r2SCAN predicts that a Ga atom (bonded to 5 O; 2.96 Å from the defect) at an O vacancy holding one H (charge -1; as H on metal; the missing O was bonded to 2 In and 2 Ga; nearest metals In at 1.6 Å, In at 2.1 Å, Ga at 2.2 Å, Ga at 2.3 Å and Zn at 3.4 Å) in non-crystalline In–Ga–Zn oxide with [In]:[Ga]:[Zn] = 2:3:1 (remark: not checked against measurements; a learned potential made the glass; metals trap two of the electrons, and in HSE06 such forms are almost never as stable as charge +1; without the cell's charged background, about 0.2 eV higher per unit of positive charge; with the core hole its sign may differ) has an initial-state Ga 1s binding energy relative to the average for gallium in the defect-free film of -0.22 eV and a ΔE$_{B}$(Ga 1s, initial state) with respect to the same site in the defect-free cell of -0.02 eV.
HSE06 predicts that a Mg monovacancy neighboring Ga incorporated on the Mg sublattice (VMg–GaMg) in B1 magnesium oxide (charge +1, spin 1, about C2v symmetry, nucleus: Mg with 6 O at 2.04 to 2.15 Å, 2.15 Å from the atom with the most spin, mean of 4 alike) (remark: the isotropic part lacks core polarization) has a ²⁵Mg HFC principal component A$_{ii}$ (smallest in magnitude) of 0.94 MHz, a principal value of A(²⁵Mg) with the second-largest magnitude of 1.23 MHz and a largest-magnitude principal value of the ²⁵Mg hyperfine tensor of 1.29 MHz.
LAK on r2SCAN geometries gives a Ga atom (bonded to 5 O at 1.89 to 2.01 Å) in amorphous In-Ga-O with In:Ga = 1:5 (pristine structure from quench run 3) (remark: such values missed their lab check; a learned potential made the glass) a C_Q(⁷¹Ga) of 17.4 MHz.
ωB97M-V/SMD//B3LYP-D4 gives NH$_{3}$-promoted aqueous hydrolysis of the Si-O bond at Si(OH)$_{2}$-O in the SiO$_{2}$ ring model Si(OH)$_{2}$O(SiH$_{2}$O)$_{3}$ (3 additional explicit water molecules, 1 M etchant, associative mechanism) (remark: this method missed its lab check) a Gibbs free energy of the reactant complex relative to the separated reactants at 25 °C of 14.1 kJ/mol, a relative Gibbs energy of TS1 (Si-O bond forming and H transfer, 25 °C, separated reactants taken as zero) of 51.2 kJ/mol, a ΔG(separated reactants → intermediate adduct) at 25 °C of 39.4 kJ/mol, a Gibbs free energy of TS2 (Si–O bond cleavage) relative to the separated reactants at 25 °C of 62.6 kJ/mol and a G(product complex) − G(separated reactants) at 25 °C of 14.8 kJ/mol.
harmonic transition-state theory on RPBE//rev-vdW-DF2 predicts that O$_{3}$* → O$_{2}$* + O* on Ir(111) already carrying 2.9 × 10¹⁴ PF$_{3}$/cm² (supercell area of 1.03 nm²) (remark: a stray imaginary mode, so a lower structure may lie near; an adsorbed state may be short-lived; it may split as it lands; no saddle, as the path falls straight to the products) has a log10 of the forward rate constant in s⁻¹ at 200 °C of 12.2, a log10 of the forward rate constant in s⁻¹ at 300 °C of 12.2 and a log10 of the forward rate constant in s⁻¹ at 400 °C of 12.2.
PBEsol ΔSCF on r2SCAN+rVV10 geometries predicts that a surface In atom (bonded to 5 O, and to O of the adsorbate; 0.9 Å below the adsorbate-free surface's top heavy atom) beside intact adsorbed acetic acid on clean bixbyite In$_{2}$O$_{3}$(111) surface (coverage 0.56 × 10¹⁴ cm⁻²) (remark: its calibration, in a metal, may not carry over; at best metastable, as a reacted form is lower) has an E$_{B}$(In 3d5/2) (adsorbate-free surface E$_{vac}$ = 0, calibrated to one experimental line) of 449.09 eV.
DD-PBE0 on HSE06 geometries predicts that N incorporated on the O sublattice neighboring Cl incorporated on the O sublattice (NO–ClO) in monoclinic zirconia (charge +1, spin 1/2, on the O site with 3 Zr at a mean 2.09 Å and the O site with 3 Zr at a mean 2.09 Å, about C1 symmetry, nucleus: Zr with 6 O at 2.06 to 2.30 Å and 1 N at 2.16 Å, 2.16 Å from the atom with the most spin) (remark: this charge is never the stable one; the isotropic part is numerically unsure by about 3 MHz; the isotropic part lacks core polarization) has an isotropic ⁹¹Zr HFCC of 11.9 MHz.
transition-state theory with Eckart tunneling on ωB97M-V//ωB97X-D3(BJ) gives the gas-phase ligand exchange Ir(hfac)(CO)2 + BH3 → IrH(CO)2 + BH2OC(CF3)(CHC(CF3)(O)) (hfac: hexafluoroacetylacetonate) (remark: not checked against measurements; overstated, as the saddle lies below the reactants) a log10 of the high-pressure-limit rate constant (cm³ molecule⁻¹ s⁻¹) at 100 °C of -13.9, a log10 of the high-pressure-limit rate constant (cm³ molecule⁻¹ s⁻¹) at 200 °C of -13.7, a log10 of the high-pressure-limit rate constant (cm³ molecule⁻¹ s⁻¹) at 300 °C of -13.6 and a log10 of the high-pressure-limit rate constant (cm³ molecule⁻¹ s⁻¹) at 400 °C of -13.5.
PBEsol on rescaled r2SCAN geometries gives a freestanding 3.22-nm-thick (010)-oriented thin film of zirconium disilicide in Cmcm (slab of 21 atomic planes cleaved to leave Si 2.14 Å above the underlying Zr plane on each face, conduction along [100] at 300 K) (remark: not checked against measurements) a ballistic conductance per unit width for a Fermi level shift of -0.2 eV of 15.5 G₀/nm, a ballistic conductance per unit width for a Fermi level shift of -0.1 eV of 15.1 G₀/nm, a ballistic conductance per unit width for a Fermi level shift of +0.1 eV of 15.1 G₀/nm and a ballistic conductance per unit width for a Fermi level shift of +0.2 eV of 16.5 G₀/nm.
binary-encounter-Bethe (BEB) theory on G0W0 levels//ωB97X-D3(BJ) gives gaseous AlH2(SiH3) (name: dihydrido(silyl)aluminium) (remark: not checked against measurements) an electron-impact ionization rate constant (Maxwellian EEDF, T$_{e}$ = 2 eV) of 3.1e-16 m³/s, an electron-impact ionization rate constant (Maxwellian EEDF, T$_{e}$ = 3 eV) of 2.6e-15 m³/s, an electron-impact ionization rate constant (Maxwellian EEDF, T$_{e}$ = 5 eV) of 1.6e-14 m³/s and an electron-impact ionization rate constant (Maxwellian EEDF, T$_{e}$ = 10 eV) of 7.8e-14 m³/s.
r2SCAN predicts that a native Si interstitial neighboring Au at a substitutional site ($\mathrm{Si_{i}}$–$\mathrm{Au_{Si}}$) in diamond cubic silicon (total magnetization (μB): 1 for q = 0, 0 for q = -1, metastable minimum for q = 0) (remark: it has rearranged away from the named sites; one charge is never the lowest (negative U); one vibration describes it poorly; from an extrapolated curve; such barriers missed their lab check, and real ones can be far lower) has a Marcus electron-capture barrier, q = 0 of 0.00 eV and a Marcus barrier for valence-band hole capture by the -1 charge state of 0.00 eV.
r2SCAN gives Si incorporated on the Ga sublattice neighboring Ca incorporated on the Ga sublattice (SiGa–CaGa) in monoclinic gallium oxide (charge 0, on the Ga site with 6 O at 1.94 to 2.07 Å and the Ga site with 4 O at 1.84 to 1.87 Å, atom: Ca with 6 O at 2.20 to 2.30 Å, part of the defect) a net Bader charge on Ca in the ground state of 1.56 e.
transition-state theory on r2SCAN+rVV10 predicts that one B atom on free-standing monolayer 1H-MoS2 with two S vacancies, one in each face and as close as they can be (remark: not checked against measurements; bonds of the sheet break open; only between two bound sites, not for getting free; leaving the opening costs more; rough, by a factor of ten or more; no tunnelling) has a log₁₀ of the rate in s⁻¹ of crossing the membrane's permeation barrier from the landing site (T = 25 °C) of 1.9, a log10 of the frequency factor in s⁻¹ for through-sheet crossing from the as-landed state at 25 °C of 12.8, a log₁₀ of the rate in s⁻¹ of crossing the membrane's permeation barrier from the landing site (T = 400 °C) of 8.0 and a log10 of the frequency factor in s⁻¹ for through-sheet crossing from the as-landed state at 400 °C of 12.9.
rev-vdW-DF2 predicts that N(SiH3)3/bare Al(111) (molecular adsorption, coverage 0.91 nm⁻²) (remark: the same calculation in r2SCAN+rVV10 missed its lab check) has an adsorption energy (negative if bound) of -0.55 eV.
LDA on r2SCAN+rVV10 geometries gives an unsupported ($\bar{1}$11) nanosheet comprising 6 cationic layers of m-ZrO$_{2}$ (P21/c) (Zr-site Ba doping at mid-thickness, 1 Ba and 1 vacant O site per 44 Å² of film, uncapped) (remark: not checked against measurements) a Ba incorporation energy per Ba (rock-salt BaO in, monoclinic ZrO$_{2}$ out) of 1.572 eV per Ba and an absolute change on doping in the vacuum-level difference between the two faces of 0.22 eV.
RPBE gives an ordered alloy formed by replacing 1 out of every 16 W atoms with Y in tungsten in Im$\bar{3}$m (charge-neutral W$_{15}$Y cell with Pm-3m symmetry, uniaxial tensile loading along [100], all other stress components relaxed to zero) (remark: not checked against measurements; earlier instabilities weren't tested) an ideal tensile strength (first maximum of the true stress) of 23.9 GPa, an ε$_{eng}$ at peak tensile stress of 15 % and a solute-induced relative change in the host's ideal strength in tension of -12.8 %.
transition-state theory on HSE06-D3(BJ)//r2SCAN+rVV10 predicts that the reaction H2(g) + Cl* → H* + HCl(g) (exchange with a surface group; the two bonds swap partners) at a surface Si atom on otherwise H-passivated 3C-SiC(001)-2×1 (neighbouring Si site occupied by H, cell area 1.52 nm²) (remark: not checked against measurements) has a log10 of the rate in s⁻¹ per unoccupied site for gas-phase reactant at 1 Torr crossing the barrier at 1100 °C of -3.5, a log10 of the rate in s⁻¹ per unoccupied site for gas-phase reactant at 1 Torr crossing the barrier at 1350 °C of -2.3 and a log10 of the rate in s⁻¹ per unoccupied site for gas-phase reactant at 1 Torr crossing the barrier at 1600 °C of -1.3.
r2SCAN+rVV10 on rev-vdW-DF2 geometries predicts that an ordered monolayer of the alkyne C14H26 (R-C≡CH → RCC* + ½ H2, R = dodecyl) on bare (111)-oriented platinum surface (3.75 × 10¹⁴ molecules/cm², 1 per cell) (remark: this kind of calculation missed its lab check; such changes were mostly too negative) has a change in work function after coating (Δφ) of -2.38 eV.
LAK on r2SCAN geometries gives a Ga atom (bonded to 4 O; 3.57 Å from the defect) at an O vacancy with one H 4.0 Å away (charge -1; as H on metal; the missing O was bonded to 1 Ga and 2 Zn; the metals nearest to the vacant site are Zn at 1.4 Å, Zn at 1.7 Å, Ga at 2.1 Å, Ga at 3.1 Å and Zn at 3.2 Å) in amorphous Ga-Zn-O with Ga:Zn = 1:2 (remark: such values missed their lab check; a learned potential made the glass; metals trap two of the electrons, and in HSE06 such forms are almost never as stable as charge +1) a C_Q(⁷¹Ga) of 10.7 MHz.
r2SCAN+rVV10 gives the ligand transfer F* + HBr → Br* + HF, which hands Br to a top Al atom (originally bonded to 2 O and 2 F) on non-crystalline Al$_{2}$O$_{3}$ with 7.2 F atoms per square nanometre (1.11 nm² supercell) (remark: one patch of a glass that a learned potential made; the surface is metastable, as it has a lower form) a Br-Al separation at the saddle point (bond formed in the reaction) of 2.65 Å, a H-F separation at the saddle point (bond formed in the reaction) of 1.22 Å, a H-Br separation at the saddle point (bond broken in the reaction) of 1.64 Å, a F-Al separation at the saddle point (bond broken in the reaction) of 1.78 Å and a lower-bound estimate of the imaginary harmonic frequency at the transition state of 283 cm^-1.
PBEsol on HSE06 geometries predicts that Pd incorporated on the Ti sublattice (PdTi) in rutile titanium dioxide in P4$_{2}$/mnm (charge -1, spin 1/2, about D2h symmetry) has a total oxygen spin population of 0.23 electrons, a total palladium spin population of 0.49 electrons and a total titanium spin population of 0.28 electrons.
r2SCAN predicts that Mg incorporated on the Al sublattice (MgAl) in ScAl in Pm$\bar{3}$m (chemical potentials bounded by the elemental phases or spontaneous vacancy formation, competing compounds not considered) (remark: not checked against measurements) has a dissolution energy of Mg from bulk Mg (Sc-rich) of -0.43 eV and a dissolution energy of Mg from bulk Mg (Al-rich) of 0.55 eV.
HISS gives H at an interstitial site ($\mathrm{H_{i}}$) in zincblende aluminum arsenide (net magnetization 1 μB (q = 0), 0 μB (q = -1)) (remark: one charge is never the lowest (negative U); such values missed their lab check) a vertical luminescence energy for conduction-band electron capture, initial defect charge 0 of 0.71 eV and an E$_{opt}$ (vertical), hole photoionization to the valence band from charge 0 of 1.67 eV.
PBEsol ΔSCF on r2SCAN+rVV10 geometries predicts that a C atom (bonded to 3 H and Al) of intact adsorbed AlMe3 on F/AlN(0001) at θ = 0.75 F per surface Al (coverage 1.00 × 10¹⁴ cm⁻²) (remark: its lab check passed, but had no case like this; the slab has an unscreened polarization field; the slab's own field lowers the top's lines by roughly 0.55 eV against the substrate's; a bond of the surface opens) has an E$_{B}$(C 1s) (adsorbate-free surface E$_{vac}$ = 0, calibrated to one experimental line) of 289.37 eV.
rev-vdW-DF2 gives Mo(CO)₆(ads) → Mo(CO)₅(ads) + CO(ads) on H-covered Mo(321), initial H coverage 10.8 atoms nm⁻² (surface cell area 1.67 nm²) (remark: this method missed its lab check on clean surfaces' barriers; the saddle has no imaginary mode on a rigid slab) a saddle-point energy with respect to the gaseous reactant of -3.61 eV.
rev-vdW-DF2 predicts that an ordered monolayer of the amine C6H7N (R-NH2 → RNH2*, R = phenyl) on bare (10$\bar{1}$0)-oriented ruthenium surface (3.49 × 10¹⁴ molecules/cm², 2 per cell) (remark: this kind of calculation missed its lab check; such tilts were far too large; a ring has leant over, and binds through its carbons) has an average tail tilt angle from the surface normal of 65 °.
HSE06 on r2SCAN geometries gives an extra Ge atom in hydrogenated amorphous silicon carbide (SiC:H) with 42% H (charge +2, Fermi level at mid-gap, mean over cells' lowest sites) (remark: not checked against measurements; the glass is a bond-switching model) an insertion energy relative to an isolated Ge atom of 0.38 eV.
r2SCAN+rVV10 predicts that a single Pd adatom on Re(0001) (remark: this method missed its lab check on metal adatoms) has an E$_{ads}$ (vs. isolated atom, negative = bound) of -4.394 eV.
ωB97M-V/SMD//B3LYP-D4 with no outer waters predicts that the aqueous species CoBr(H$_{2}$O)$_{5}$²⁺ (singlet octahedral complex) (remark: a species may have a lower form) has a WBO(Co–Br) of 0.64, a smallest WBI between Co and a coordinated water molecule of 0.26 and a largest Co–water Wiberg bond order of 0.35.
RPBE on rescaled rev-vdW-DF2 geometries predicts that H in-diffusion at Al-terminated Al$_{3}$Ti(110) (initial state: most stable subsurface site down to 2.15 Å, final state: most stable site 2.15–5 Å deep, moving atom: the most weakly adsorbed of 7 H per cell (10.0 nm⁻²), others remain adsorbed) (remark: not checked against measurements) has a ZPE-uncorrected overall barrier of 0.96 eV.
transition-state theory on r2SCAN+rVV10 predicts that the reaction Ge-Se + HF → Ge-F + H-Se of one molecule with one Ge-Se bond in vitreous GeSe$_{2}$ (for one representative 2.41 Å Ge–Se bond, attacked Ge coordinated by 4 Se, leaving Se by 2 Ge, Ge–Se–Ge angle 103°) (remark: not checked against measurements; a learned potential made the glass; rough, as the saddle's unstable mode wasn't resolved; includes a lasting rearrangement of the glass; a higher saddle may lie on the way; no tunnelling or back reaction) has a log₁₀ k$_{eff}$ (effective rate per bond in s⁻¹, equilibrium with 1 bar gas, 400 °C) of -1.6 and a log₁₀ k$_{eff}$ (effective rate per bond in s⁻¹, equilibrium with 1 bar gas, 900 °C) of 1.6.
r2SCAN predicts that Zr diffusion by exchange with a vacancy in vanadium nitride in P$\bar{6}$m2 (V-site substitutional–vacancy pair, vacancy also on the V site) (remark: a structure wasn't relaxed in its final electronic state) has a QTAIM (Bader) net atomic charge of Zr at the saddle point of 2.00 e, a m_Zr at the TS of 0.04 μB, a saddle-point relaxation volume of 8.6 Å^3, a shortest Zr-N interatomic distance at the saddle point of 2.11 Å and a shortest Zr-V interatomic distance at the saddle point of 2.68 Å.